Simulation summary

* monoclinic hafnia (P21/c), Lu_Hf–Zr_Hf complex, charge 0, spin 1/2, about C1 symmetry, nucleus: Lu with 7 O at 2.14 to 2.33 Å, part of the defect, 2.25 Å from the atom with the most spin: DD-PBE0 on HSE06 geometries (remark: the isotropic part lacks core polarization) isotropic ¹⁷⁵Lu hyperfine coupling a -31.7 MHz, axial ¹⁷⁵Lu hyperfine coupling b (A∥ = a + 2b) -0.95 MHz